| Formula | Space group | System | Theory | Remark | Result |
|---|---|---|---|---|---|
| amorphous In-Ga-Zn oxide (In:Ga:Zn = 4:1:1) | - | In atom (neighbours O at 2.09, 2.10, 2.16, 2.17 and 2.18 Å; nearest metal Zn at 2.94 Å; 3.63 Å from the defect) at interstitial H (charge 0; as H on metal; nearest metals Zn at 1.7 Å, In at 2.5 Å, In at 2.7 Å, Zn at 2.9 Å and In at 3.1 Å) | LAK on r2SCAN geometries | a learned potential made the glass; the structure isn't a minimum in HSE06; this form is never the stable one in HSE06 | Ns↑ − Ns↓ in the atom's PAW sphere -0.002 electrons; atomic p spin population (PAW sphere) -0.001 electrons; on-site d spin population (PAW sphere) 0.000 electrons |
| a-Al2O3 | - | reaction Al-O + NH3 → Al-NH2 + H-O of one molecule with one Al-O bond, scission of a representative 1.82 Å bond, with 5 O around the attacked aluminum and 3 Al around the leaving oxygen, whose other bonds lie 118° and 132° from it | transition-state theory on r2SCAN+rVV10 | not checked against measurements; a learned potential made the glass; other bonds change too; the search is unsure in glasses with a metal; includes the molecule's move from another atom, where it may react more easily; the attacked bond doesn't fully break; no tunnelling or back reaction | common logarithm of the rate constant in s⁻¹ at T = 400 °C, given a molecule neighboring the bond 8.4; common logarithm of the rate constant in s⁻¹ at T = 900 °C, given a molecule neighboring the bond 10.5 |
| polar orthorhombic (Pca21) HfO2 with Ca on 3.12% of the cation sites and compensating vacancies on 1.56% of the O sites | - | (111) film at +2% biaxial strain, one quasi-random Hf31CaO63 cell, uniform polarization reversal with the polar and spacer layers swapping roles | r2SCAN+rVV10 | not checked against measurements | total energy change on polarization reversal with the dopant configuration frozen 10.3 meV per formula unit; spontaneous polarisation along c, taken as half the switched charge 45.5 μC cm⁻²; out-of-plane spontaneous polarization 25.9 μC cm⁻² |
| ZnInGaO4 | R3m | As on Zn's site, ordered model, charge +3, no free-carrier scattering, 1e20 defects/cm³, averaged over directions | PBEsol (partly with r2SCAN force constants) + T-matrix and Boltzmann transport | the same calculation in r2SCAN missed its lab check on dopants that give free carriers; the real, disordered material conducts heat much less well | lattice thermal conductivity κL at 300 K in the mass-only approximation for defect scattering 23.1 W/m·K |
| free-standing (010) slab of monoclinic (P21/c) HfO2 with 6 cation layers | - | each face losing 2 O per 26 Å² and gaining 2 F for every O lost | one-shot HSE06 on r2SCAN+rVV10 orbitals and geometries | not checked against measurements | surface formation energy (mean of both faces, relative to the crystal and free HF and H2O at 0 K) -1.1 J/m^2; E_rel w.r.t. bulk monoclinic P21/c, HF(g) and H2O(g) at 0 K -289.9 meV per cation; E_sub per substitution of 2 F for one O on the pristine slab, using HF and producing H2O (negative when energetically favoured) -2.048 eV; ionisation potential shift relative to the clean slab (measured from the bulk valence band maximum, averaged over the two faces) 0.83 eV |
| a-InGaZnO (In:Ga:Zn = 10:1:1) | - | In atom (neighbours O at 2.08, 2.10, 2.19, 2.19 and 2.20 Å; nearest metal Ga at 3.08 Å; 1.92 Å from the defect) at an O vacancy (charge +2; the missing O was bonded to 3 In; nearest metals In at 1.9 Å, In at 2.2 Å, In at 2.6 Å, In at 3.5 Å and In at 3.7 Å) | HSE06 ΔSCF on r2SCAN geometries | not checked against measurements; a learned potential made the glass; the structure isn't a minimum in HSE06; includes a lasting rearrangement of the glass; without the cell's charged background, about 0.2 eV higher per unit of positive charge | XPS chemical shift ΔEb of the In 3d level relative to its mean in the defect-free film 0.20 eV |
| gaseous Hf(SH) | - | name: (sulfanyl)hafnium | binary-encounter-Bethe (BEB) theory on Hartree-Fock orbitals with an ωB97M-V threshold | not checked against measurements; its ionization threshold is unsure; Hartree-Fock's electronic state may differ from DFT's | peak total electron-impact ionisation cross-section 10.3 Å²; incident electron energy at maximum ionization cross section 52 eV |
| bare W(110) | - | tetrakis(dimethylamido)hafnium adsorbed on a full inhibitor layer of methanethiol (bound by MeSH → CH3S* + ½ H2; 8.1 per nm²), 1.48 nm² cell | rev-vdW-DF2//r2SCAN+rVV10 | not checked against measurements | molecular adsorption energy, E(surface + molecule) − E(surface) − E(molecule) -0.64 eV |
| Rh(PF3)2* fragmentation step giving Rh(PF3)* + PF3* on an Rh(111) slab | - | - | optB88-vdW//rev-vdW-DF2 | the same calculation in rev-vdW-DF2 missed its lab check; an earlier saddle may be higher | activation energy from the adsorbed reactant 0.05 eV |
| α-quartz silicon dioxide | P3_221, #154 | B–C complex (B_Si–C_O), charge 0, spin 1/2, about C1 symmetry, nucleus: C with 1 O at 1.38 Å, 1 B at 1.55 Å and 1 Si at 1.85 Å, part of the defect and with the most spin | HSE06 | - | smallest-magnitude principal value of the ¹³C hyperfine tensor 3.75 MHz; middle principal component of the carbon-13 HFC tensor (ordered by magnitude) 6.38 MHz; principal ¹³C hyperfine coupling constant of largest magnitude 223 MHz; core-polarization contribution to the ¹³C isotropic hyperfine coupling constant -84.2 MHz |
| Cu adatom on a pseudomorphic monolayer of Ni on Cu(100) | - | - | transition-state theory on RPBE with PBEsol's prefactor | not checked against measurements; the added element's arrangement is assumed; the prefactor is assumed, and may be tenfold off | per-path rate constant for adatom exchange with a surface atom at 25 °C 1.5e+06 s⁻¹; per-path rate constant for adatom exchange with a surface atom at 100 °C 3e+07 s⁻¹; per-path rate constant for adatom exchange with a surface atom at 250 °C 8.8e+08 s⁻¹; per-path rate constant for adatom exchange with a surface atom at 400 °C 5.7e+09 s⁻¹ |
| Si(100)-(2×1):Cl with one Cl on each dimer atom | - | etch step (*Ge)2(*GeCl)SiCl → the surface without it + SiCl2(g) (SiCl2 leaving, with its neighbour's Cl; Ge in place of three of the site's Si neighbours), simulation cell with a 1.18 nm² cross-section parallel to the surface | r2SCAN+rVV10 | this method missed its lab check on barriers; for the first to leave a perfect terrace | reaction barrier 3.84 eV; reverse reaction barrier with the products still adsorbed 0.09 eV; maximum energy climb along the path through desorption, from any state to a later one 4.34 eV |
| near-interfacial V_O in an amorphous HfO2/SiO2 bilayer, both layers amorphous | - | 1.2 Å into the amorphous HfO2 from interface 1, total charge 0, reaction: the O vacancy + H2 → 2 H on its cations | HSE06 | one path at one site in one model; the H2 is bound to the site; may include a change elsewhere in the stack; not checked against measurements | IS energy referenced to the separated reactants, neutral site and gas-phase H2 0.60 eV; apparent activation energy relative to the separated neutral site and gas-phase H2 0.75 eV; ΔEFS vs. neutral site + H2(g) -1.24 eV |
| the (10-11) twin boundary in WC-type MoP | - | - | LAK + Landauer transport | the same calculation in r2SCAN missed its lab check on pure metals' clean boundaries | RA product 1.54 fΩ m²; mean reflection coefficient for electrons 50.7 %; Landauer–Büttiker conductance per unit area 0.3298 ×10¹⁵ S/m² |
| single interstitial Cu atom in a-LaAlO3 | - | q = +2 e, Fermi level in mid-gap, arithmetic mean over the global-minimum sites of the cells | PBEsol on r2SCAN geometries | not checked against measurements; a learned potential made the glass | dissolution energy relative to bulk Cu 1.88 eV; solution energy with a gas-phase Cu atom as reference -2.20 eV |
| Fe–Tl pair (neutral atoms, isolated) | - | energies in the center-of-mass system, collision at zero impact parameter, lowest state found | scalar-relativistic Hartree-Fock | not checked against measurements; lacks spin-orbit coupling, which matters here | closest-approach distance at 1 eV 2.370 Å; closest-approach distance at 3 eV 2.091 Å; closest-approach distance at 10 eV 1.757 Å; closest-approach distance at 30 eV 1.467 Å; closest-approach distance at 100 eV 1.156 Å |
| HCl-adsorbed rutile SnO2(110) (surface density 4.7 HCl nm⁻², no preadsorbed species) | - | removal of one surface atom as SnCl4(g), simulation cell with a 1.29 nm² cross-section parallel to the surface | RPBE//r2SCAN+rVV10 | not checked against measurements; an upper bound; sensitive to the slab's thickness | removal energy at the easiest site found, with any ligands taken from the surface 2.17 eV |
| C2 adsorbed on Al/Rh-terminated RhAl(110) | - | - | RPBE//rev-vdW-DF2 | the same calculation in rev-vdW-DF2 missed its lab check | energy of formation from CH4(g) and H2(g) 4.37 eV |
| a-Ga-Zn-O (cation ratio Ga:Zn = 1:5) | - | Zn atom (neighbours O at 1.91, 1.94, 1.96 and 2.04 Å; nearest metal Zn at 3.13 Å; 2.82 Å from the defect) at an O vacancy holding two H (charge +1; as two H on metals; the missing O was bonded to 2 Ga and 1 Zn; nearest metals Ga at 1.7 Å, Zn at 1.8 Å, Ga at 2.9 Å, Zn at 3.5 Å and Zn at 3.5 Å) | LAK on r2SCAN geometries | a learned potential made the glass; this form is never the stable one in HSE06 | Ns↑ − Ns↓ in the atom's PAW sphere -0.001 electrons; atomic p spin population (PAW sphere) -0.001 electrons; on-site d spin population (PAW sphere) 0.001 electrons |
| freestanding 2H-MoS2 (monolayer, 4% biaxial tensile strain) with one Mo interstitial inside the sheet | - | - | HSE06 | such sites, shapes and spins missed their lab check | total magnetic moment (spin only) in charge state +1 1 μB; total magnetic moment (spin only) in charge state 0 0.0 μB |
| H2Se adsorbed on a β-Si3N4(0001) surface terminated with 6.0 NH2 nm⁻² and 6.0 NH nm⁻² | - | adsorbed without dissociation, 0.67/nm² | HSE06-D3//r2SCAN+rVV10 | not checked against measurements; at best metastable, as a reacted form is lower in r2SCAN+rVV10 | E_ads (negative for stable adsorption) -0.37 eV |
| a-InGaZnO (In:Ga:Zn = 1:2:1) | - | Zn atom (bonded to 4 O at 1.89 to 2.01 Å), quenched sample no. 2, free of defects | HSE06 on r2SCAN geometries | such values missed their lab check; a learned potential made the glass | nuclear quadrupole coupling constant C_Q of ⁶⁷Zn 29.3 MHz |
| a-In-Ga-O (cation ratio In:Ga = 3:1) | - | In atom (bonded to 4 O; 3.44 Å from the defect) at an O vacancy holding one H (charge +1; as H on metal; the missing O was bonded to 3 In and 1 Ga; nearest metals Ga at 1.8 Å, In at 2.3 Å, In at 2.4 Å, In at 2.8 Å and In at 3.7 Å) | r2SCAN | not checked against measurements; a learned potential made the glass; without the cell's charged background, about 0.2 eV higher per unit of positive charge; with the core hole its sign may differ | In 1s BE shift (initial state only) vs. mean In BE of the defect-free film 0.39 eV; defect-induced initial-state shift in the In 1s binding energy of the same atom -0.03 eV |
| O adatom on freestanding monolayer 1T-SnS2 | - | - | rev-vdW-DF2 | the same atoms are lower as another defect; not checked against measurements | binding energy of the free neutral atom to the sheet (positive if bound) 3.97 eV |
| H at an interstitial site in amorphous In-Zn oxide (In:Zn = 1:5 at. ratio) | - | site-averaged, EF at the CBM, relative to ½H2 | DD-PBE0 | a learned potential made the glass; not checked against measurements; some of its traps are shallow in r2SCAN, and may ionise in a larger cell | energy of formation for charge state -1 0.52 eV |
| Al atom adsorbed on Al–Li-terminated L12-Al3Li(111) | - | lowest-energy surface reconstruction found within the (1×1) cell | r2SCAN | this method missed its lab check on pure metals' adatoms; its lowest form is Al on Li's site plus Li adatom; this form of the face wouldn't be stable in equilibrium | migration barrier along [10-1] 1.14 eV; Ea of diffusion ∥ [10-1], formation energy included, stoichiometric crystal at 300 °C 1.52 eV; diffusion barrier along [10-1] measured from the lowest-energy metastable state on the pathway 0.82 eV; migration barrier perpendicular to [10-1] 1.14 eV; activation energy for diffusion perpendicular to [10-1] (formation + migration), stoichiometric crystal at 300 °C 1.52 eV; barrier height for diffusion across [10-1] (lowest metastable state on the path taken as zero) 0.82 eV |
| gaseous IrF2(OH) | - | name: difluoro(hydroxo)iridium | B2GP-PLYP-D3(BJ)//ωB97X-D3(BJ) | not checked against measurements | first vertical ionization energy 10.44 eV; adiabatic ionization energy (AIE) 9.71 eV; vertical electron affinity 2.14 eV; adiabatic electron affinity 2.58 eV; anion vertical electron detachment energy (VEDE) 3.01 eV |
| NiAl | Pm-3m | randomly placed Ni atoms on Al sites, 2.8 per 100 lattice sites, or 6% of the Al sites, atoms at rest, averaged over directions | r2SCAN + Kubo-Greenwood on PBEsol geometries | not checked against measurements | ρ0 10.3 micro-ohm cm; ratio of residual resistivity ρ0 to defect content 3.6 μΩ cm per % of sites |
| N occupying the oxygen site in a-Ga2O3 | - | avg. over sites | HSE06 (relaxed in HSE06) | a learned potential made the glass; not checked against measurements, and a related check on crystals missed | effective correlation energy U_eff 0.06 eV |
| TiN (titanium mononitride) | Fm-3m, #225 | (110)[1-10] shear loading, all other σij = 0 | r2SCAN | - | true (Cauchy) shear stress when sheared by 1.4% 3.48 GPa; true (Cauchy) shear stress when sheared by 3.5% 8.44 GPa; true (Cauchy) shear stress when sheared by 7% 16.1 GPa; true (Cauchy) shear stress when sheared by 10.5% 23.0 GPa |
| gas-phase reaction Se(NMe2)2 → SeH(NMe2) + MeN=CH2 | - | - | CCSD(T)//PBE0-D3(BJ) | not checked against measurements | enthalpy change of the reaction at 298 K 48.9 kJ/mol |
| cubic yttria | - | N–vacancy complex (N_O–V_O), charge +1, atom: N with 4 Y at 2.17 to 2.47 Å, part of the defect | HSE06 ΔSCF on r2SCAN geometries | such values missed their lab check | N 1s BE shift referenced to the nitrogen-on-oxygen defect with charge -1 0.89 eV |